{"compound": "Cl1 In1 S1", "space_group": "P21/m, monoclinic", "method": "PBEsol+D3(BJ)", "computed smallest direct gap [eV]": 2.146}
{"compound": "Mg2Zn3Se3Te2", "space_group": "R3m", "method": "mBJ", "computed smallest direct gap [eV]": 2.041}
{"compound": "barium aluminum niobate (Ba2AlNbO6)", "space_group": "Fm-3m, cubic", "system": "under uniaxial strain of +2.4% in the [111] direction", "method": "GLLB-SC", "computed smallest direct gap [eV]": 5.269}
{"compound": "Ba1 S5 Sr4", "space_group": "I4/mmm, tetragonal", "method": "DFT-HSE06", "computed smallest direct gap [eV]": 3.340}
{"compound": "I2 O2 Pb2 Zn1", "space_group": "C2/m, monoclinic", "method": "B3LYP", "computed smallest direct gap [eV]": 3.640}
{"compound": "half-Heusler TiFeTe", "method": "DD-r²SCANH", "computed smallest direct gap [eV]": 2.078}
{"compound": "In1 O6 Sc1 Zn3", "space_group": "R3m, rhombohedral", "method": "GW (G0W0 from r²SCAN)", "computed smallest direct gap [eV]": 3.066}
{"compound": "K2TeO4", "space_group": "I4/mmm", "method": "RS-DDH", "computed smallest direct gap [eV]": 5.013}
{"compound": "rock-salt InN", "space_group": "Fm-3m", "system": "-1.5% uniaxial strain along [110]", "experiment": "unstrained InN (P63mc): band gap = 0.7 eV (300 K, direct)", "method": "DFT-HSE06", "computed smallest direct gap [eV]": 1.961, "strain energy per atom [meV per atom]": 2.677, "uniaxial tensile stress (negative in compression) [GPa]": -4.637}
{"compound": "Be1 Cd1 Ge2 P4", "space_group": "I-4, tetragonal", "method": "HISS", "computed smallest direct gap [eV]": 2.326, "harmonic average of the effective mass of holes over crystal directions [m0]": 0.263}
{"compound": "indium sulfide bromide (InSBr)", "space_group": "Pmn21, orthorhombic", "method": "HISS", "computed smallest direct gap [eV]": 3.186}
{"compound": "Hf1 S1 Se1", "space_group": "Pmn21, orthorhombic", "method": "HSE06+D3(BJ)", "computed smallest direct gap [eV]": 1.584}